Calculated properties

Q: What does r2SCAN with semicore states give for an O atom (bonded to 1 In, 1 Ga and 1 Zn at 1.85 to 2.03 Å) in non-crystalline InGaZnO4 formed by cooling at 270 kelvin per picosecond (melt-quench model no. 1, without defects) (remark: such values missed their lab check; a learned potential made the glass)?
A: The quadrupole coupling C_Q of ¹⁷O is 4.25 MHz.

Task: estimate the LAK on r2SCAN geometries result for an O atom (bonded to 2 In and 1 Ga; 3.14 Å from the defect) at interstitial H (charge +1; as a hydroxyl; nearest metals Ga at 2.6 Å, In at 2.6 Å, In at 2.6 Å, In at 3.0 Å and Zn at 3.2 Å) in amorphous indium gallium zinc oxide with an atomic ratio of In:Ga:Zn = 3:1:1 (remark: such values missed their lab check; a learned potential made the glass).
Answer: quadrupole coupling C_Q of ¹⁷O 4.74 MHz

Task: estimate the LAK on r2SCAN geometries result for an O atom (bonded to 1 In and 2 Ga; 3.87 Å from the defect) at interstitial H (charge +1; as a hydroxyl; nearest metals Zn at 2.2 Å, Ga at 2.5 Å, Ga at 2.8 Å, Zn at 2.8 Å and In at 3.0 Å) in amorphous indium gallium zinc oxide with an atomic ratio of In:Ga:Zn = 3:1:2 (remark: such values missed their lab check; a learned potential made the glass; the sign means little, as η is near 1).
Answer: quadrupole coupling C_Q of ¹⁷O -4.42 MHz

Q: What does DFT-r2SCAN give for an O atom (bonded to 2 Ga and 1 Zn at 1.85 to 2.06 Å) in amorphous indium gallium zinc oxide with an atomic ratio of In:Ga:Zn = 1:3:2 (melt-quench model no. 4, without defects) (remark: such values missed their lab check; a learned potential made the glass)?
A: The quadrupole coupling C_Q of ¹⁷O is -4.42 MHz and the field-gradient asymmetry η is 0.63.